Calculated properties

Task: estimate the GGA-PBEsol result for L10 FeNi (+0.75% (001) biaxial strain).
Answer: DOS within ~0.2 eV of EF 0.639 states/eV per atom, Fermi-surface average of vF 4.591 10⁵ m/s, spin polarization ratio near the Fermi energy -38.71 %, maximum site-projected spin moment 2.589 μ_B, energy relative to the unstrained structure 0.704 meV per atom and ⟨σ∥⟩ (tension positive) 2.160 GPa
As measured, unstrained Fe0.5Ni0.5 (alloy, Fm-3m) has an ordered moment of 2.6 μB (for Fe, neutron diffraction and magnetometry).

Task: estimate the LAK result for orthorhombic HfTa intermetallic (Cmmm, No. 65) (strained +3% in shear between [001] and [010]).
Answer: DOS within ~0.2 eV of EF 1.554 states/eV per atom and Fermi-surface average of vF 3.993 10⁵ m/s

Q: What does PW91 give for trigonal MnCo₂ intermetallic (P3̄m1, No. 164) (P = 5 GPa)?
A: The DOS within ~0.2 eV of EF is 1.445 states/eV per atom and the Fermi-surface average of vF is 3.032 10⁵ m/s.

Q: What does GGA-PBEsol give for AlTaN2O (Fmmm) (remark: doubtful)?
A: The DOS within ~0.2 eV of EF is 0.038 states/eV per atom.

Q: What does GGA-PBEsol give for trigonal Ru₃CoAl₆ intermetallic (P3m1, No. 156)?
A: The DOS within ~0.2 eV of EF is 0.507 states/eV per atom.

Q: What does PBE+D3(BJ) give for CuSbCl2I2 (P3m1) (at 3 GPa)?
A: The DOS within ~0.2 eV of EF is 0.554 states/eV per atom.

Q: What does GGA-PBE give for Ga-I (+0.5% (100) biaxial strain)?
A: The DOS within ~0.2 eV of EF is 0.226 states/eV per atom and the Fermi-surface average of vF is 7.542 10⁵ m/s.

Task: estimate the GGA-PBE result for AgCuO2 (C2/m) (-2% biaxial strain in the (001) plane).
Answer: DOS within ~0.2 eV of EF 0.295 states/eV per atom, Fermi-surface average of vF 1.923 10⁵ m/s and energy relative to the unstrained structure 4.485 meV per atom

Task: estimate the r²SCAN result for cubic Cu₂NiSn intermetallic (Fm3̄m, No. 225).
Answer: DOS within ~0.2 eV of EF 0.406 states/eV per atom and Fermi-surface average of vF 7.908 10⁵ m/s

Task: estimate the LDA result for Sc2IrCoO6 (P4mm).
Answer: DOS within ~0.2 eV of EF 0.492 states/eV per atom, spin polarization ratio near the Fermi energy -13.89 % and maximum site-projected spin moment 0.272 μ_B

Task: estimate the MS2 result for hexagonal Na₂NF (P6̄m2, No. 187) (P = 5 GPa).
Answer: DOS within ~0.2 eV of EF 0.256 states/eV per atom

Task: estimate the GGA-PBEsol result for tetragonal Be₂Ta₃ intermetallic (P4/mbm, No. 127).
Answer: DOS within ~0.2 eV of EF 0.776 states/eV per atom

Task: estimate the r²SCAN result for CuGaSi (P4/nmm) (-1.5% biaxial strain in the (001) plane).
Answer: DOS within ~0.2 eV of EF 0.238 states/eV per atom

Task: estimate the rev-vdW-DF2 result for 1T-PtSe₂ (P3̄m1, No. 164).
Answer: DOS within ~0.2 eV of EF 0.213 states/eV per atom and Fermi-surface average of vF 4.026 10⁵ m/s

Q: What does LDA give for Ti2Ni (I4/mcm)?
A: The DOS within ~0.2 eV of EF is 1.436 states/eV per atom.

Task: estimate the GGA-PBE result for ThCr2Si2-type Pd₂BaAs₂ (+2.4% (001) biaxial strain).
Answer: DOS within ~0.2 eV of EF 0.433 states/eV per atom

Q: What does GGA-PBEsol give for MoIr (R-3m)?
A: The DOS within ~0.2 eV of EF is 0.832 states/eV per atom and the Fermi-surface average of vF is 6.180 10⁵ m/s.

Task: estimate the PW91 result for orthorhombic CoAuSn₈ intermetallic (C222, No. 21) (fixed PdAuSn₈ cell).
Answer: DOS within ~0.2 eV of EF 0.457 states/eV per atom

Q: What does optB88-vdW give for Pt3SSe5 (P3m1)?
A: The DOS within ~0.2 eV of EF is 0.203 states/eV per atom.

Task: estimate the GGA-PBEsol result for orthorhombic RuCoGeSi (Pmn2₁, No. 31).
Answer: DOS within ~0.2 eV of EF 0.570 states/eV per atom, spin polarization ratio near the Fermi energy -12.50 % and maximum site-projected spin moment 0.441 μ_B

Task: estimate the LDA result for ZrAlB4 (Pmmm).
Answer: DOS within ~0.2 eV of EF 0.156 states/eV per atom

Task: estimate the LAK result for monoclinic ordered Hf₀.₅Ti₀.₅IrSi₂ (Pm, No. 6).
Answer: DOS within ~0.2 eV of EF 0.480 states/eV per atom

Task: estimate the GGA-PBE result for ZrMoSiGe (Pmmm).
Answer: DOS within ~0.2 eV of EF 0.570 states/eV per atom and Fermi-surface average of vF 5.344 10⁵ m/s

Q: What does r²SCAN+rVV10 give for cubic Mn₂CoSn intermetallic (F4̄3m, No. 216)?
A: The DOS within ~0.2 eV of EF is 0.321 states/eV per atom, the Fermi-surface average of vF is 5.693 10⁵ m/s, the spin polarization ratio near the Fermi energy is 1.31 % and the maximum site-projected spin moment is 3.804 μ_B.